Calculated properties

crystal	space group	system	method	remark	ionization potential [eV]
(11-20)-oriented ZnGeCSe surface	R3m, No. 160	5.3 Å thick film	GGA-PBE	-	4.7
β-Si3N4	P63/m	(0001) surface, 7.3 Å film	DFT-LDA	-	6.2
SiGe	Imm2	(010) surface, 5.9 Å film, hydrogen-capped	GGA-PBEsol	-	4.7
(100)-oriented In2GaAs3 surface	I-4m2, No. 119	4.2 Å thick film	GGA-PBEsol	-	5.1
(010)-oriented In3PAsSb surface	Cm, No. 8	4.4 Å thick film	r2SCAN meta-GGA	-	5.3
PbSnO2	P4mm, No. 99	two-dimensional structure, 1 monolayer	rev-vdW-DF2	doubtful	5.8
(010)-oriented ordered Mg0.25Cd0.5Hg0.25Se surface	Cm, No. 8	6.4 Å thick film	AM05	-	5.7
(11-20)-oriented InBSb2 surface	P3m1, No. 156	4.0 Å thick film	GGA-PBEsol	-	4.9